| compound | symmetry | functional | remark | formation energy referenced to the Cmcm phases of Cs2PbO3 and K2PbO3 [meV per atom] |
|---|---|---|---|---|
| Cs3KPb2O6 | Pm, #6 | SevenNet-0 (machine-learned potential) | doubtful: the cell and its end members may not have kept one structure | 2.666 |